DFT results

Compound, Space group, Theory, Result
ErIrGe, #62, r²SCAN, reflectivity for light of wavelength 450 nm 41 %; reflectivity for light of wavelength 550 nm 42 %; reflectivity for light of wavelength 633 nm 42 %; reflectivity for light of wavelength 650 nm 43 %
LaIr2Zn2, #123, r²SCAN, lanthanum electric field gradient (V_zz) 16.0 ×10²¹ V/m²; asymmetry parameter of the electric field gradient at La 0.00; magnitude of the La quadrupole coupling constant 79.5 MHz; position of the highest-frequency peak in the lanthanum NQR spectrum 17.0 MHz; zinc electric field gradient (V_zz) 11.2 ×10²¹ V/m²; asymmetry parameter of the electric field gradient at Zn 0.54
MgCr2HfS6, #146, r²SCAN, magnitude of the Hf quadrupole coupling constant 229 MHz; position of the highest-frequency peak in the hafnium NQR spectrum 49.0 MHz
Ba2PdAg3Sn4, #115, r²SCAN, Fermi-level density of states 0.50 per eV per atom
SrMnO3, #12, r²SCAN+U shifted to the HSE06 gap, "direct-transition absorption onset at α = 1 × 10⁴ cm⁻¹ 4.18 eV; theoretical onset energy in excess of the band gap E_g 0.25 eV; direct-transition absorption onset at α = 10 × 10⁴ cm⁻¹ 4.43 eV; α_direct at λ = 589 nm 0.00 per μm; ideal solar cell efficiency η (thickness L = 0.5 μm, direct absorption) 0.0 %"
BiZn2SbO6, #146, r²SCAN, average electron effective mass 0.41 m_e
Cu2CdSnTe3S, #8, r²SCAN+rVV10, Sn 5p PDOS per atom integrated over occupied states 2.2; Te 5s PDOS per atom integrated over occupied states 1.8; centroid of the occupied Te 5s PDOS (E_VBM = 0) -11.72 eV; Te 5p PDOS per atom integrated over occupied states 4.6; centroid of the occupied Te 5p PDOS (E_VBM = 0) -3.17 eV; S 3p PDOS per atom integrated over occupied states 4.9
Ca2CrTa2O8, #2, r²SCAN+U, magnitude of the spin contribution to the chromium magnetic moment in the presence of SOC 3.04 μ_B
Cs3ReH8, #121, r²SCAN, average atomic basin volume of cesium from Bader analysis 37.1 Å3; average atomic basin volume of rhenium from Bader analysis 16.2 Å3; average atomic basin volume of hydrogen from Bader analysis 9.6 Å3
ZnC4O4·2H2O, #15, HSE, theoretical E_g 5.47 eV
Sb(SeO3)2, R3, r²SCAN+rVV10, average atomic basin volume of antimony from Bader analysis 12.0 Å3; average atomic basin volume of selenium from Bader analysis 15.5 Å3; average atomic basin volume of oxygen from Bader analysis 15.0 Å3
Ce2NdY3N6, #12, r²SCAN, minimum yttrium–nitrogen bond distance d_min 2.44 Å; minimum cerium–nitrogen bond distance d_min 2.50 Å; minimum neodymium–nitrogen bond distance d_min 2.55 Å
NaNpO(PO4), C2/c, r²SCAN shifted to the HSE06 gap, RI (long-wavelength limit) 1.74; optical permittivity ε_opt 3.04; 589 nm refractive index 1.78; Δn(λ → ∞) 0.210; birefringence (λ = 589 nm) 0.253; Abbe number V_d 26
Mg8Rh2Ir, C2/m, r²SCAN, shear modulus 34.6 GPa; Young modulus 90.4 GPa; Poisson's ratio 0.31; ρ_calc 5.22 g cm⁻³; bulk modulus 77.3 GPa; universal anisotropy index A^U 2.7
C18H30Ni2O24Zn, #5, r²SCAN+U+rVV10, hull distance 85 meV/atom; ρ_calc 2.07 g cm⁻³
SrBe2N2, #140, r²SCAN, density-of-states mass of conduction electrons 0.48 m_e; conduction band effective density of states N_c at 300 K 8.4e+18 cm^-3; E_CB2 − E_CB1 1.13 eV; effective hole mass 2.4 m_e; m_h* (DOS) 6.6 m_e; 300 K effective density of valence-band states N_V 4.2e+20 cm^-3
Cr2Pu5S12, C2/m, r²SCAN, centroid of the occupied S 3p PDOS (E_VBM = 0) -2.87 eV
BaCuSn2S4, #63, r²SCAN, "plasma frequency ω_p 2.34 eV; Fermi-surface rms average of v_F 4.29 ×10⁵ m/s; resistivity–mean free path product (ρλ) 40.4 ×10⁻¹⁶ Ω m²; ħω_p,min 1.82 eV; maximum plasma frequency 3.03 eV; resistivity–mean free path product along the best axis 24.3 ×10⁻¹⁶ Ω m²"
Tl(HF)2(AsF6), C2/m, r²SCAN, formation energy from the elements -2.08 eV/atom
SrAu2ZnSi, #119, r²SCAN, L* (CIELAB colour) 83; CIELAB a* -2; CIE b* -6; CIELAB chroma C* 6
Sr2PdCmO6, #14, r²SCAN, site-resolved magnetic moment (Pd) 0.10 μ_B; μ_Cm 5.56 μ_B
MgZnTe2, #26, r²SCAN+rVV10, average atomic basin volume of magnesium from Bader analysis 7.5 Å3; average atomic basin volume of zinc from Bader analysis 17.0 Å3; average atomic basin volume of tellurium from Bader analysis 49.2 Å3
Rh6PtCu, #12, r²SCAN, Fermi-level density of states 1.17 per eV per atom
ErZnGa, #194, r²SCAN, spectral extent of optical hyperbolicity 0.08 eV; average interband ε₂ between 800 and 2500 nm 36